Simulation summary

When the hydrolysis of the Si–H bond of SiH₂(OH)-H in water (neat H₂O, 3 added explicit H₂O, direct route other than the lowest-lying one located, no intermediate adduct) is calculated with PBE0-D3(BJ)/SMD//B3LYP-D4 (remark: this method missed its lab check), the activation free energy at 25 °C (largest rise from the reactants or any earlier minimum) is 97.1 kJ/mol.
When the reaction Mo(N(CH3)2)4(NH)* + H* → Mo(N(CH3)2)3(NH)* + HN(CH3)2* on Mo/N-terminated β-Mo2N(001) is calculated with harmonic transition-state theory on r2SCAN+rVV10//rev-vdW-DF2 (remark: the same calculation in rev-vdW-DF2 missed its lab check on barriers), the log10 of the forward rate constant in site⁻¹ s⁻¹ at 200 °C and unit coverages is -1.2, the log10 of the forward rate constant in site⁻¹ s⁻¹ at 300 °C and unit coverages is 1.4, the log10 of the forward rate constant in site⁻¹ s⁻¹ at 400 °C and unit coverages is 3.2 and the log10 of the reverse rate coefficient in s⁻¹ per surface site at 300 °C, for unit coverages of the reacting species is -6.0.